Q: What does DFT-r2SCAN give for calcium metavanadate [Pbcn]?
A: The density ρ is 3.89 g/cm³, the formation energy ΔE_cp relative to the most competing phases is 10 meV per atom and the energy of cohesion is 5.97 eV per atom.

Task: estimate the DFT-r2SCAN result for ThOs2Al2B [P4/mmm].
Answer: bulk modulus 182 GPa

Task: estimate the r2SCAN+rVV10, harmonic result for ordered ZnTe0.25Se0.75 [R3m].
Answer: softest cell-doubling zone-boundary phonon in r2SCAN (imaginary frequencies given as negative) 24 1/cm, highest optical phonon frequency at the Gamma point calculated with r2SCAN without LO/TO splitting 239 1/cm, min ω_opt(Γ) (r2SCAN, < 0 if imaginary) 38 1/cm, mean vibrational frequency from the r²SCAN functional 148 1/cm, vibrational zero-point energy at the r²SCAN level 27.5 meV per atom and band-edge frequency ratio f_upper/f_lower of the first phononic bandgap calculated with r2SCAN (1 if no gap exists) 1

Q: What does DFT-r2SCAN give for Pd4Cu3 [C2/m]?
A: The formation energy is -0.1 eV per atom.

Q: What does Boltzmann equation in r2SCAN+rVV10, with Ge's mass set to 28.1 give for Al2GeTe [I-42d] (temperature: 300, mass of: Ge, mass: 28.1)?
A: The share of κ_lat due to interband phonon tunnelling at 300 K (r2SCAN, Boltzmann equation, mass substitution on one element) is 0.64 %, the relative weight of four-phonon processes in the scattering of heat-conducting phonons at 300 K after changing the mass of one atomic species (r2SCAN Boltzmann transport) is 8.1 %, the Λ_50 at 300 K (phonon BTE, r2SCAN, mass of one element changed) is 195.5 nm, the r2SCAN phonon thermal conductivity in the a direction at 300 K from Boltzmann transport theory with one element's mass artificially altered is 16.64 W/m·K, the b-direction κ_ph at 300 K from the Peierls–Boltzmann equation at the r²SCAN level, with one element assigned a different atomic mass is 16.64 W/m·K and the c-axis lattice thermal conductivity at 300 K from the Boltzmann transport equation in r2SCAN with the atomic mass of one element altered is 14.74 W/m·K.

Q: What does DFT-r2SCAN give for BaPbTeO6 [P312]?
A: The G-modulus is 34 GPa and the Young's modulus is 91 GPa.

Q: What does DFT-r2SCAN give for Li2Mg3Si2 [R3m]?
A: The formation energy is -0.2 eV per atom.

Task: estimate the DFT-r2SCAN result for Y5GaS4 [I4/m].
Answer: λ × mean-squared phonon energy from r2SCAN (SOC correction included, if any) 147 meV² and logarithmic average phonon frequency ω_log in r2SCAN, including any spin-orbit correction 19.6 meV

Q: What does r2SCAN+rVV10 give for zinc arsenate [P21/c]?
A: The G-modulus is 36 GPa and the Young's modulus is 96 GPa.

Q: What does DFT-r2SCAN give for the (2-1-11) surface of Cr2Se3 [P-31c]?
A: The γ_surf is 0.8 J/m².

Q: What does DFT-r2SCAN give for the CrPt5(131) surface [Cmmm]?
A: The workfunction is 5.4 eV.

Q: What does isotropic Eliashberg theory in r2SCAN give for LaNbSi3 [I4mm]?
A: The superconducting critical temperature T_c (isotropic Migdal–Eliashberg, r2SCAN) is 10.7 K.